In in place of one Si atom 4.1 Å below the Si-terminated NbSi2(10-12) surface; rev-vdW-DF2 (remark: this method missed its lab check on pure metals); substitution energy E<sub>sub</sub> with InH<sub>3</sub> gas minus 3/2 H<sub>2</sub> as the In reservoir and solid Si as the Si reservoir: -0.25 eV
pristine W(110), reaction HfCl4 → HfCl3* + Cl* at a full inhibitor layer of butanethiol (bound by BuSH → C4H9* + S* + ½ H2; 2.7 per nm²), less one molecule per cell,, supercell area of 1.48 nm²; r2SCAN+rVV10 (remark: not checked against measurements); reaction energy from the separated reactants to the adsorbed products: -2.66 eV
pristine Cu(111), reaction CoCp2 → C10H9Co* + H* (by C-H scission; CoCp2 = bis(cyclopentadienyl)cobalt), supercell area of 0.88 nm²; rev-vdW-DF2//r2SCAN+rVV10 (remark: r2SCAN+rVV10 missed its lab check on barriers); transition-state energy relative to the adsorbed state: 1.07 eV; energy of the transition state with respect to the separated reactants: 0.00 eV
indium(III) arsenide (F-43m), APB on (110), laterally shifted from the ideal geometry, under 2% biaxial tension in the fault plane; HSE06 on r2SCAN geometries (remark: not checked against measurements; the cell has little or no gap); planar fault energy: 401 mJ/m²
Al adatom on Al-terminated D513 Cu2Al3(0001), surface atoms displaced to the lowest-energy structure found in the as-cut cell; r2SCAN + transition-state theory with r2SCAN vibrations (remark: this method missed its lab check on pure metals' adatoms; this form of the face wouldn't be stable in equilibrium); log10 D<sub>defect</sub> (cm²/s) at 300 °C: -8.6
gas-phase dissociative electron attachment e⁻ + MoO2Me → MoO2⁻ + CH3; CCSD(T)//ωB97X-D3(BJ) (remark: not checked against measurements; some of this molecule's thresholds have a large triples correction); thermodynamic energy threshold E<sub>thr</sub> at 0 K: 0.95 eV
dissociation of adsorbed CH<sub>2</sub>OH into adsorbed CH<sub>2</sub> and OH on the Si-terminated Mo<sub>3</sub>Si(110) surface; r2SCAN+rVV10//rev-vdW-DF2 (remark: not checked against measurements); reaction energy relative to isolated adsorbed species, without coadsorbate interactions: -0.77 eV
gaseous TaOI, name: iodooxotantalum; ωB97M-V//ωB97X-D3(BJ); Ta-centred 6s character of the orbital holding the additional electron in the structurally relaxed anion: 64 %; Ta-centred 5d character of the orbital holding the additional electron in the structurally relaxed anion: 22 %; excess-electron orbital weight outside the occupied free-atom shells (relaxed anion): 8 %; r<sub>rms</sub> of the extra electron's orbital in the relaxed anion: 2.1 Å
gaseous Ti(OtBu)3, name: tris(tert-butoxo)titanium; ωB97M-V without VV10//ωB97X-D3(BJ) (remark: not checked against measurements); electronic contribution to the mean static polarizability: 30.1 Å^3
reaction Ir(Me-amd)(CO)2* → Ir(CH3NC(CH3)NCH2)(CO)2* + H* on Ir(111), Me-amd: N,N'-dimethylacetamidinate; harmonic transition-state theory on RPBE//rev-vdW-DF2 (remark: the barrier may be too low, as DFT didn't follow the whole path); log10(k<sub>f</sub>/s⁻¹) at 200 °C: -2.5; log10(k<sub>f</sub>/s⁻¹) at 300 °C: -0.4; log10(k<sub>f</sub>/s⁻¹) at 400 °C: 1.1; log10 k<sub>b</sub> (s⁻¹ per site, unit coverages) at 300 °C: 4.5; log10 of the reactive uptake coefficient per gas-surface collision at T = 300 °C: -6.9
gaseous La(C5Me5)3; PBE0-D3(BJ); dipole moment μ: 0.08 D; highest occupied molecular orbital eigenvalue, ε<sub>HOMO</sub>: -4.98 eV; calculated frontier orbital energy gap: 3.98 eV; ZPE: 1750.0 kJ/mol; standard-state entropy at 298 K: 931 J/(mol K); calculated harmonic wavenumber of the strongest IR absorption band: 3035 cm^-1
amorphous In<sub>2</sub>O<sub>3</sub> (a-In<sub>2</sub>O<sub>3</sub>), O atom (bonded to 4 In at 2.05 to 2.23 Å), quenched sample no. 4, free of defects; r²SCAN (remark: such values missed their lab check; a learned potential made the glass; the sign means little, as η is near 1); C_Q(¹⁷O): 1.89 MHz; EFG asymmetry parameter η: 0.94